When the 11 O atoms (those within 4 Å of the defect) at interstitial H (charge -1; as H on metal; nearest metals In at 1.7 Å, Ga at 2.7 Å, Zn at 3.0 Å, Zn at 3.3 Å and Ga at 3.5 Å) in InGaZnO4 (amorphous, low density, 5.24 g/cm³) is calculated with r2SCAN (remark: not checked against measurements; a learned potential made the glass; usually not the lowest form at this charge; without the cell's charged background, about 0.2 eV higher per unit of positive charge), the mean initial-state O 1s binding-energy shift (relative to the same atoms without the defect) is -0.05 eV.